DFT results

r2SCAN+rVV10 predicts that Mo4PbRe2Se8 (space group P-1, No. 2) has a density of 8.41 g/cm³, an energy above competing phases of 42 meV/atom and a cohesive energy of 4.89 eV/atom.

r2SCAN+rVV10 predicts that ClInS2Sb2Se2 (space group C2/m, No. 12) has a density of 5.20 g/cm³, an energy above competing phases of 22 meV/atom and a cohesive energy of 3.21 eV/atom.

r2SCAN predicts that InNbO3 (space group R3m, No. 160) has a density of 6.19 g/cm³, an energy above competing phases of 180 meV/atom and a cohesive energy of 5.64 eV/atom.

As measured, S3Th2 (Pnma) has a density of 7.87 g/cm³ (orthorhombic). r2SCAN gives S3Th2 (space group Pnma, No. 62) a density of 7.92 g/cm³, an energy above competing phases of 0 meV/atom, a cohesive energy of 6.38 eV/atom and a states at Fermi level of 0.43 per eV per atom.

r2SCAN predicts that BiO3Rh (space group Pnma, No. 62) has a density of 9.81 g/cm³, an energy above competing phases of 25 meV/atom and a cohesive energy of 4.30 eV/atom.

r2SCAN+rVV10 gives ordered Mg0.5Zn0.5SiP2 (space group C2, No. 5) a density of 2.83 g/cm³, an energy above competing phases of 11 meV/atom and a cohesive energy of 3.86 eV/atom.

r2SCAN+U predicts that NbO5V (space group C2, No. 5) has a density of 4.74 g/cm³ and an energy above competing phases of 79 meV/atom.

r2SCAN gives Co2HfSi2W (space group P-4m2, No. 115) a density of 10.08 g/cm³, an energy above competing phases of 91 meV/atom and a cohesive energy of 6.02 eV/atom.

r2SCANh gives ordered Rb0.5Na0.5AlC2N4 (space group P21212, No. 18) a density of 2.80 g/cm³ and an energy above competing phases of 44 meV/atom.

r2SCAN+D4 predicts that F18Ge5Hg7 (space group P321, No. 150) has a density of 6.92 g/cm³ and an energy above competing phases of 53 meV/atom.

r2SCAN gives Al2C7N2Si7 (space group P3m1, No. 156) a density of 3.23 g/cm³, an energy above competing phases of 27 meV/atom and a cohesive energy of 6.28 eV/atom.

Experiment gives Al2HgTe4 (I-4) a density of 5.79 g/cm³ (chalcopyrite type, tetragonal). r2SCAN+rVV10 predicts that Al2HgTe4 (space group I-4, No. 82) has a density of 5.63 g/cm³, an energy above competing phases of -28 meV/atom and a cohesive energy of 3.04 eV/atom.

r2SCAN gives Tl2HgS4 (space group I-42m) a density of 6.51 g/cm³, an energy above competing phases of 73 meV/atom and a cohesive energy of 2.54 eV/atom.

r2SCAN+rVV10 gives F3GaMg (space group R3m, No. 160) a density of 3.95 g/cm³, an energy above competing phases of 194 meV/atom and a cohesive energy of 4.42 eV/atom.

r2SCAN gives CuS3TiTl (space group Cmcm, No. 63) a density of 5.69 g/cm³, an energy above competing phases of 12 meV/atom and a cohesive energy of 4.23 eV/atom.

r2SCAN predicts that Ag8Ba (space group Imm2, No. 44) has a density of 8.17 g/cm³, an energy above competing phases of 53 meV/atom, a cohesive energy of 2.84 eV/atom and a states at Fermi level of 0.30 per eV per atom.

r2SCAN predicts that famatinite-type In0.25Ga0.75N has a density of 6.40 g/cm³, an energy above competing phases of 38 meV/atom and a cohesive energy of 4.24 eV/atom.

As measured, O4SiZn2 (willemite, R-3) has a density of 4 g/cm³. r2SCAN+rVV10 gives O4SiZn2-III (space group Pnma, No. 62) a density of 4.33 g/cm³, an energy above competing phases of 14 meV/atom and a cohesive energy of 5.07 eV/atom.

r2SCAN+rVV10 predicts that Sn3GeSe4 (space group Pm) has a density of 5.88 g/cm³, an energy above competing phases of 14 meV/atom and a cohesive energy of 3.56 eV/atom.

Experiment gives O8V2Zn3 (Cmce) a density of 5000 kg/m³. r2SCAN predicts that O8V2Zn3 (space group R-3m, No. 166) has a density of 4.93 g/cm³, an energy above competing phases of 22 meV/atom and a cohesive energy of 4.94 eV/atom.

r2SCAN gives ZnTi3N2 (space group P63/mmc) a density of 5.53 g/cm³, an energy above competing phases of 43 meV/atom, a cohesive energy of 5.58 eV/atom and a states at Fermi level of 0.38 per eV per atom.

r2SCAN+rVV10 gives Al14H6MgN2O30 (space group P-1, No. 2) a density of 3.37 g/cm³ and a cohesive energy of 5.64 eV/atom.

r2SCAN+rVV10 predicts that GePtTe (space group P213, No. 198) has a density of 10.63 g/cm³ and a cohesive energy of 4.69 eV/atom.

r2SCAN gives Bi2CaO4 (space group C2/c, No. 15) a density of 7.01 g/cm³, an energy above competing phases of -13 meV/atom and a cohesive energy of 4.45 eV/atom.

r2SCAN+rVV10 gives TaF3 (space group C2/m) a density of 7.85 g/cm³ and a cohesive energy of 5.60 eV/atom.

r2SCAN predicts that Pd5Sb5Ti4 (space group I-4, No. 82) has a density of 7.58 g/cm³, an energy above competing phases of 13 meV/atom, a cohesive energy of 4.35 eV/atom and a states at Fermi level of 0.60 per eV per atom.

PBEsol gives InN2W (space group P-6m2, No. 187) a density of 10.52 g/cm³, an energy above competing phases of 21 meV/atom and a states at Fermi level of 0.18 per eV per atom.

r2SCAN+rVV10 gives ordered Mg0.5Zn0.5Te (space group P3m1, No. 156) a density of 5.09 g/cm³, an energy above competing phases of 100 meV/atom and a cohesive energy of 2.81 eV/atom.

When BiSb (R-3m) is measured, the density is 8.392 g/cm³ (284.15 K, specific gravity of Bi-Sb alloy). r2SCAN+rVV10 gives BiSb (space group Fm-3m, No. 225) a density of 8.70 g/cm³, an energy above competing phases of 53 meV/atom, a cohesive energy of 2.63 eV/atom and a states at Fermi level of 0.30 per eV per atom.

r2SCAN predicts that Al4Ir3Os (space group R-3m, No. 166) has a density of 13.58 g/cm³, an energy above competing phases of -12 meV/atom, a cohesive energy of 6.43 eV/atom and a states at Fermi level of 0.13 per eV per atom.

r2SCAN predicts that CaCu2Sn2Y (space group P3m1, No. 156) has a density of 6.14 g/cm³, an energy above competing phases of 22 meV/atom, a cohesive energy of 3.99 eV/atom and a states at Fermi level of 0.34 per eV per atom.

r2SCAN predicts that Li2S2Sn (space group P-3m1, No. 164) has a density of 3.33 g/cm³, an energy above competing phases of 84 meV/atom and a cohesive energy of 3.48 eV/atom.